Simulation summary

HSE06-D3(BJ)//r²SCAN+rVV10 gives the etch step (*O)3TiF + HCl(g) → (*O)2TiClF···*OH (HCl adding across the Ti-O back bond; Ti in place of the reacting Si atom) on α-cristobalite SiO2(101) with 4.9 single silanols per nm² (1.63 nm² cell) (remark: r2SCAN+rVV10 missed its lab check on barriers) a barrier height ΔE‡ above the adsorbed pre-reaction complex of 0.64 eV, a barrier height relative to the separated reactants of 0.15 eV and an Ea (reverse) of 0.46 eV.